## theta-Al2O3 (C2/m, monoclinic), magnesium–nitrogen complex (Mg(Al)–N(O)), charge +1, spin 1/2, on the O site with 3 Al at a mean 1.83 Å and the Al site with 6 O at a mean 1.93 Å, about C1 symmetry, nucleus: O with 3 Al at 1.76 to 1.88 Å, 2.56 Å from the atom with the most spin
r2SCAN on HSE06 geometries results
¹⁷O quadrupolar coupling constant C_Q: 2.84 MHz
spin-up minus spin-down electron count in the atom's Voronoi cell: 0.029 electrons

## ferroelectric orthorhombic HfO2, magnesium–magnesium complex (Mg(Hf)–Mg(Hf)), charge -1, spin 1/2, about C1 symmetry, nucleus: O with 1 O at 1.33 Å, 1 Mg at 2.06 Å and 1 Hf at 2.30 Å, with the most spin
hybrid DFT (HSE06) results
remark: this charge is never the stable one; the electron may be partly the host's own; the sign means little, as η is near 1
¹⁷O quadrupolar coupling constant C_Q: 13.8 MHz
asymmetry of the EFG tensor: 0.96

## zircon-type HfSiO4, substitutional yttrium impurity at the hafnium site (Y(Hf)), charge 0, spin 1/2, about C1 symmetry, nucleus: O with 1 Si at 1.64 Å and 2 Hf at 2.14 to 2.26 Å, 2.66 Å from the atom with the most spin
r2SCAN on HSE06 geometries results
remark: the defect's images may have set the spin's place
¹⁷O quadrupolar coupling constant C_Q: 3.19 MHz
spin-up minus spin-down electron count in the atom's Voronoi cell: 0.016 electrons

## HfZrO4 (Pc, monoclinic), fluorine–tungsten complex (F(O)–W(Hf)), polar orthorhombic phase, Hf and Zr in alternate (001) planes, charge +1, spin 1, on the O site with 2 Hf and 1 Zr at a mean 2.11 Å, about C1 symmetry, nucleus: O with 1 W at 2.07 Å, 2 Zr at 2.14 to 2.26 Å and 1 Hf at 2.24 Å, 2.07 Å from the atom with the most spin
r2SCAN on HSE06 geometries results
¹⁷O quadrupolar coupling constant C_Q: -2.57 MHz
spin-up minus spin-down electron count in the atom's Voronoi cell: 0.066 electrons